{"compound": "monoclinic KNaPo₅", "space_group": "Cm", "method": "r²SCAN+rVV10", "resistivity–mean free path product along the worst axis [×10⁻¹⁶ Ω m²]": 383}
{"compound": "orthorhombic CuSbS", "space_group": "Pnma", "method": "r²SCAN", "44 component of the elastic stiffness tensor in Voigt notation [GPa]": 31.8, "55 component of the elastic stiffness tensor in Voigt notation [GPa]": 38.7, "66 component of the elastic stiffness tensor in Voigt notation [GPa]": 14.9}
{"compound": "orthorhombic Sc₅Pt₆In", "space_group": "Immm", "method": "r²SCAN", "lightness (L*)": 76, "color coordinate a*": 4, "b*": 26, "C*_ab": 26}
{"compound": "orthorhombic TbNi(SO₄)(OH)₃", "space_group": "P2₁2₁2₁", "method": "r²SCAN+U", "average Bader volume per Tb atom [Å³]": 13.5, "average Bader volume per Ni atom [Å³]": 8.9, "average Bader volume per H atom [Å³]": 2.9, "average Bader volume per S atom [Å³]": 3.4, "average Bader volume per O atom [Å³]": 14.1}
{"compound": "Pb4PoS3", "space_group": "Amm2", "method": "r²SCAN+rVV10", "formation energy relative to the convex hull [meV/atom]": 56, "cohesive energy (E_coh) [eV/atom]": 3.54, "mass density [g cm⁻³]": 8.12, "ΔH_f (incl. SOC) [eV/atom]": -0.414}
{"compound": "monoclinic LiTlCl₄", "space_group": "C2/m", "method": "r²SCAN+rVV10", "hole density-of-states effective mass [m_0]": 8.4, "effective density of states at the valence band edge at room temperature [cm^-3]": 6.1e+20, "valence-band separation E_v1 − E_v2 [eV]": 0.02}
{"compound": "tetragonal Ca₂La₄Bi₃N₂", "space_group": "I4/mmm", "method": "r²SCAN+rVV10", "real dielectric function ε_1(633 nm)": 12, "ε″(633 nm)": 6.3}
{"compound": "Fr2AgScCl6", "space_group": "Fm-3m", "method": "r²SCAN+rVV10 shifted to the HSE06 gap", "n(0)": 1.82, "high-frequency dielectric constant ε_∞": 3.30, "refractive index at 589 nm": 1.85, "Abbe number": 35, "absorption threshold for vertical transitions at α = 1 μm⁻¹ [eV]": 4.95, "theoretical absorption onset relative to the band gap [eV]": 0.04}
{"compound": "tetragonal Mn₄Co₂GeSi", "space_group": "P-4m2", "method": "r²SCAN", "absorption cross section per particle volume (C_abs/V) for a small sphere immersed in water, 400 to 700 nm [μm²/μm³]": 10, "absorption cross section per particle volume (C_abs/V) for a small sphere immersed in water, 700 to 1350 nm [μm²/μm³]": 3.2}
{"compound": "triclinic CaCrO₃", "space_group": "P-1", "method": "r²SCAN+U", "Curie temperature [K]": 67, "magnetic ordering temperature in the mean-field approximation [K]": 188, "paramagnetic Curie–Weiss temperature [K]": 188, "magnon energy bandwidth [meV]": 89, "spin wave stiffness parameter D_sw [meV Å²]": 29, "exchange stiffness constant A_ex [pJ/m]": 0.40}
{"compound": "rhombohedral K₃Sc₃UTe₈", "space_group": "R-3m", "method": "r²SCAN+rVV10", "shortest Sc–Te bond length [angstrom]": 2.94, "shortest U–Te bond length [angstrom]": 3.07, "shortest K–Te bond length [angstrom]": 3.47}
{"compound": "monoclinic La₈RhCu₂", "space_group": "C2/m", "method": "r²SCAN", "11 component of the elastic stiffness tensor in Voigt notation [GPa]": 51.6, "12 component of the elastic stiffness tensor in Voigt notation [GPa]": 35.9, "13 component of the elastic stiffness tensor in Voigt notation [GPa]": 37.6, "22 component of the elastic stiffness tensor in Voigt notation [GPa]": 53.3, "23 component of the elastic stiffness tensor in Voigt notation [GPa]": 31.9, "33 component of the elastic stiffness tensor in Voigt notation [GPa]": 53.7}
{"compound": "SrNi5Zn7", "space_group": "Imm2", "method": "r²SCAN", "unscreened intraband plasma energy [eV]": 4.27, "unscreened plasma energy (minimum over polarisation directions) [eV]": 2.77, "lowest plasmon energy [eV]": 12.67, "Q_LSP (−ε′/ε″) at 633 nm": 0.37, "opaque-surface solar absorptance α_sol [%]": 34, "visible light transmission (VLT) through a 10 nm film [%]": 26}
{"compound": "AuCu3-type LaSn₃", "system": "119Sn nuclear gamma resonance (NGR) spectrum", "method": "r²SCAN", "δ(Sn) relative to CaSnO₃ or SnO₂ [mm/s]": 2.48, "Sn Mössbauer ΔE_Q [mm/s]": -1.43, "Sn-site V_zz [×10²¹ V/m²]": 17.2, "Sn-site field-gradient asymmetry parameter": 0.00}
{"compound": "orthorhombic SrHo₂CuO₅", "space_group": "Pnma", "method": "r²SCAN", "shortest Cu–O bond length [angstrom]": 1.95, "shortest Ho–O bond length [angstrom]": 2.25, "shortest Sr–O bond length [angstrom]": 2.45}
{"compound": "triclinic V₂(PO₄)₃", "space_group": "P-1", "method": "r²SCAN+U", "average Bader volume per V atom [Å³]": 6.4, "average Bader volume per P atom [Å³]": 2.8, "average Bader volume per O atom [Å³]": 15.5}
{"compound": "trigonal Ba₃Zn₂In₂Ge₄", "space_group": "P-3m1", "method": "r²SCAN", "real dielectric function ε_1(633 nm)": 6.1, "ε″(633 nm)": 16}
{"compound": "FeCoAl2", "space_group": "P4/mmm", "method": "r²SCAN", "reflectivity at 450 nm [%]": 43, "reflectivity at 550 nm [%]": 51, "reflectivity at 633 nm [%]": 54, "reflectivity at 650 nm [%]": 54}
{"compound": "orthorhombic FrClO₄", "space_group": "Pnma", "method": "r²SCAN", "n(Cl 3p) per atom summed over filled states": 1.4, "barycentre of the filled part of the Cl 3p band referenced to the valence band edge E_v [eV]": -7.02, "n(O 2p) per atom summed over filled states": 4.7, "barycentre of the filled part of the O 2p band referenced to the valence band edge E_v [eV]": -2.48}
{"compound": "tetragonal Ta₂Ni₉Cu", "space_group": "P4/mmm", "method": "r²SCAN", "total spin moment (SOC included) [μB per formula unit]": 0.41}
{"compound": "Ba3Ni3Zn", "space_group": "Cmcm", "method": "r²SCAN", "magnetic moment [μ_B/atom]": 0.00}
{"compound": "orthorhombic Y₂PdAuAl₄", "space_group": "Amm2", "method": "r²SCAN", "remark": "metallic, and in good metals electrons carry most of the heat", "κ_e (Wiedemann–Franz, 300 K) [W/m-K]": 29, "B/G": 1.62, "longitudinal sound velocity [km/s]": 5.39, "shear sound velocity [km/s]": 3.14, "mean sound speed [km/s]": 3.48, "Debye temperature T_D [K]": 387, "minimum phonon thermal conductivity [W/m-K]": 0.91}
{"compound": "hexagonal Sc₃Pd₂Ag₃", "space_group": "P-62m", "method": "r²SCAN", "lightness (L*)": 79, "color coordinate a*": -1, "b*": 14, "C*_ab": 14}
{"compound": "tetragonal Sr₅Ag₄In", "space_group": "P4/mmm", "method": "r²SCAN", "real dielectric function ε_1(633 nm)": -1.2, "ε″(633 nm)": 7.8}
{"compound": "hexagonal CePdPb", "space_group": "P-62m", "method": "r²SCAN", "magnetic moment [μ_B/atom]": 0.36}
{"compound": "rhombohedral Na₃VO₃Se", "space_group": "R3c", "method": "r²SCAN shifted to the HSE06 gap", "real part of the refractive index at 589 nm with the electric field perpendicular to c": 1.93, "refractive index along the c axis at 589 nm": 2.12}
{"compound": "Y2AgSi2", "space_group": "P4/mbm", "method": "r²SCAN", "cell volume per atom [Å³ per atom]": 20.9}
{"compound": "triclinic C₁₆H₁₆N₂S₂", "space_group": "P-1", "method": "r²SCAN+rVV10", "valence-band separation E_v1 − E_v2 [eV]": 0.00}
{"compound": "tetragonal GdAmV₂O₈", "space_group": "I-4m2", "method": "r²SCAN", "E_form [eV/atom]": -3.13}
{"compound": "Sc2CuAl9", "space_group": "P4/mmm", "method": "r²SCAN", "remark": "metallic, and in good metals electrons carry most of the heat", "B/G": 1.60, "longitudinal sound velocity [km/s]": 7.21, "shear sound velocity [km/s]": 4.21, "mean sound speed [km/s]": 4.67, "Debye temperature T_D [K]": 548, "minimum phonon thermal conductivity [W/m-K]": 1.4}
{"compound": "tetragonal BaAuAl₂Ge", "space_group": "I4mm", "method": "r²SCAN", "cell volume per atom [Å³ per atom]": 22.5}
{"compound": "Ag2MgMn2O6", "space_group": "R-3", "method": "r²SCAN+U", "remark": "elastically unstable", "15 component of the elastic stiffness tensor in Voigt notation [GPa]": -9.2}